With ωB97X-D3(BJ), we obtain for the encounter complex in the gas-phase protolytic reaction of MoO₂I₂ with HCOOH yielding MoO₂(HCOO)I and HI (calculated as a singlet) a H-I distance (bond that the reaction forms) of 4.28 Å and a H-I Mayer bond order (bond that the reaction forms) of 0.00.